Crystal & Case & Method & Remark & Nitrogen-oxygen distance in the activated complex (bond being broken) [Å] & Magnitude of the imaginary frequency at the transition state in the rigid-slab approximation [cm-1] & Bader charge on the adsorbate in the transition state (net) [e] & Zero-point vibrational energy correction to the forward reaction barrier [eV] \\
\hline
the reaction N2O* → N2* + O* on Rh(111) precovered with 9.9 O per nm² & 1.01 nm² cell & rev-vdW-DF2 & the barrier may be far too high, as the path may not begin at the reactant's lowest pose; the layer rearranges into a higher form than its reference, and a lower one may exist; the search may have missed a lower arrangement of the layer & 1.58 & 538 & -0.57 & -0.07 \\